1. Pt(111), with a quarter layer of O in fcc hollows (2×2), O atom (in C9H9O3Ru; bonded to C; O-C 1.14 Å) of the adsorbed product of the step Ru(dmbd)(CO)3 → C9H9O3Ru* + H* (Ru(dmbd)(CO)3 dissociates at a C-H bond of one of the diene's methyls; dmbd = 2,3-dimethylbutadiene), coverage 0.94 per nm²: r2SCAN+rVV10 (remark: the program warned about the relaxation's electronic state; the product may have lower forms) height above the topmost non-hydrogen atom of the adsorbate-free surface 3.4 Å
2. gaseous GeBr2, name: dibromogermylene: binary-encounter-Bethe (BEB) theory on G0W0 levels//ωB97X-D3(BJ) (remark: not checked against measurements) total electron-impact ionization cross section at 70 eV 12.4 Å², total electron-impact ionization cross section at 100 eV 11.4 Å², total electron-impact ionization cross section at 200 eV 8.30 Å², total electron-impact ionization cross section at 500 eV 4.56 Å², total electron-impact ionization cross section at 1000 eV 2.69 Å²